gas-phase dissociative ionization e⁻ + Sn(O)Me → SnO⁺ + CH3 + 2 e⁻; ωB97M-V//ωB97X-D3(BJ) (remark: not checked against measurements); thermochemical threshold at 0 K: 10.07 eV
reaction Mo((CH3)3CN)Cl* → Mo((CH3)3CN)* + Cl* on Mo(110); harmonic transition-state theory on RPBE//rev-vdW-DF2; log10 of the forward rate coefficient in s⁻¹ at 200 °C: 8.3; log10 of the forward rate coefficient in s⁻¹ at 300 °C: 9.1; log10 of the forward rate coefficient in s⁻¹ at 400 °C: 9.6
gas-phase dissociation SiF3(acac) → SiF3 + acac, acac: acetylacetonato; ωB97M-V//ωB97X-D3(BJ) (remark: not checked against measurements); bond cleavage energy at 0 K: 4.83 eV
peroxide-type STH defect (q = +2) in a-InGaZnO4 (3 K/ps quench), on atoms within a few Å of an O site at the top of the valence band, originally bonded to Ga at 1.86 Å, Zn at 1.88 Å, In at 2.10 Å, Zn at 2.15 Å, Fermi level at the conduction band minimum, against the perfect film; HSE06 hybrid DFT (remark: a learned potential made the glass; not checked against measurements, and a related check on crystals missed; one site in one model); E^f (q = +2): 3.07 eV
amorphous mixed oxide of indium, gallium and zinc in the atomic proportions 5:1:6, O atom (bonded to 2 In, 1 Ga and 1 Zn; 3.46 Å from the defect) at an O vacancy (charge 0; the missing O was bonded to 3 In; nearest metals In at 1.3 Å, In at 2.2 Å, In at 3.0 Å, Zn at 3.3 Å and In at 3.3 Å); HSE06 on r²SCAN geometries (remark: such values missed their lab check; a learned potential made the glass; includes a lasting rearrangement of the glass); ¹⁷O quadrupolar coupling constant C_Q: -1.89 MHz
pristine Ru(0001), reaction Hf(NMe2)4 → C8H23HfN4* + H* (by C-H scission; Hf(NMe2)4 = tetrakis(dimethylamido)hafnium) at a full inhibitor layer of HCOOH (bound by HCOOH → CHO2* + ½ H2; 7.6 per nm²), 1.57 nm² cell, gas at 10 Pa; transition-state theory on optB88-vdW//r²SCAN+rVV10 (remark: not checked against measurements; the inhibitors move aside, over an unknown barrier; with estimated vibrations); Arrhenius activation energy of the reaction from the adsorbed state at 250 °C: 0.95 eV; common logarithm of the forward reaction rate coefficient (per second, from the adsorbed state) at 250 °C: -0.6; log10 of the reverse rate constant in s⁻¹ at 250 °C: 4.7; log10 of the reactive uptake coefficient at 250 °C: -10.0
AlMe3 adsorbed on amorphous SiO2 with 4.1 OH per nm², coverage 0.69 per nm², intact; rev-vdW-DF2//r²SCAN+rVV10 (remark: the same calculation in r2SCAN+rVV10 missed its lab check; one small patch, and a learned potential made the glass; the surface is metastable, as it has a lower form; at best metastable, as a reacted form is lower in r2SCAN+rVV10); binding energy relative to ½ Al2Me6(g) (negative = more stable than the free dimer): -0.51 eV
m-HfO2, vacancy–Sn defect pair (V(O)–Sn(Hf)), on the O site with 3 Hf neighbours at a mean 2.08 Å, net spin 0 μB at charge +2 and 1 μB at charge +1, in a metastable form at charge +2; r2SCAN meta-GGA (remark: one charge is never the lowest (negative U); such values missed their lab check); full width at half maximum of the emission band at 0 K for electron capture at charge +2: 0.51 eV